Al1 N1(112̄0) surface (P6₃mc), hexagonal wurtzite, slab model 18.6 Å thick, atomic positions relaxed in the 1×1 surface unit cell, split between atomic planes spaced 1.55 Å, each surface exposing both aluminum and nitrogen by r2SCAN (remark: may be a surface state) -> ionization energy from the highest occupied level 6.07 eV